1. MgCaSeS (Amm2): LDA (VWN) theoretical Eg (direct) 2.378 eV